| Formula | Symmetry | Method | Result |
|---|---|---|---|
| NiAgCuIn | Pmmm, No. 47 | DFT (PBEsol) | density 9.873 g/cm³; mean distance to the nearest neighbour 2.663 Å; lattice constant a 3.535 Å; lattice constant b 3.984 Å; lattice constant c 4.119 Å; mean distance from the Ni site to its 12 nearest neighbours 2.748 Å |
| PbSnTe2 | R-3m, No. 166 | DFT (PBE) | density 7.108 g/cm³; mean distance to the nearest neighbour 3.221 Å; lattice constant a 4.576 Å; lattice constant c 22.46 Å; mean distance from the Te site to its 6 nearest neighbours 3.238 Å |
| Li2SeO3 | Cc | DFT-LDA | density 3.615 g/cm³; mean distance to the nearest neighbour 1.789 Å; lattice constant a 5.240 Å; lattice constant b 8.943 Å; lattice constant c 5.973 Å; mean distance from the Se site to its 3 nearest neighbours 1.727 Å |
| TiIr4Al | F-43m, No. 216 | r2SCAN meta-GGA | density 14.76 g/cm³; mean distance to the nearest neighbour 2.702 Å; lattice constant a 7.241 Å; mean distance from the Ir site to its 6 nearest neighbours 2.560 Å |
| ZnSnN2 | P-6m2, No. 187 | PBE+D3(BJ) | density 5.914 g/cm³; mean distance to the nearest neighbour 1.994 Å; lattice constant a 3.454 Å; lattice constant c 5.764 Å; mean distance from the Sn site to its 3 nearest neighbours 1.994 Å |
| Nb3W3Al2 | Pmm2, No. 25 | r2SCAN meta-GGA | density 11.27 g/cm³; mean distance to the nearest neighbour 2.591 Å; lattice constant a 5.019 Å; lattice constant b 5.110 Å; lattice constant c 5.079 Å; mean distance from the W site to its 14 nearest neighbours 2.942 Å |
| Zr2N2O | I4/mmm, No. 139 | DFT (PBE) | density 4.183 g/cm³; mean distance to the nearest neighbour 2.049 Å; lattice constant a 4.027 Å; lattice constant c 11.09 Å; mean distance from the Zr site to its 4 nearest neighbours 2.118 Å |
| Zr2NbCN2 | P-3m1, No. 164 | DFT (PBE) | density 7.303 g/cm³; mean distance to the nearest neighbour 2.273 Å; lattice constant a 3.240 Å; lattice constant c 7.886 Å; mean distance from the Nb site to its 6 nearest neighbours 2.239 Å |